First-principles data

- Fe–In pair (neutral atoms, isolated), lowest-energy state found, zero impact parameter, as a function of c.m. collision energy: scalar-relativistic LDA (remark: not checked against measurements) r_min at 1 eV 1.863 Å, r_min at 3 eV 1.764 Å, r_min at 10 eV 1.582 Å, r_min at 30 eV 1.356 Å, r_min at 100 eV 1.089 Å, r_min at 300 eV 0.838 Å
- gas-phase reaction cyclo[C(CH2)CHCHCHCH] → cyclo[C(CH)CHCHCHCH] + H: optB88-vdW//PBE0-D3(BJ) reaction enthalpy at 298 K 459.6 kJ mol⁻¹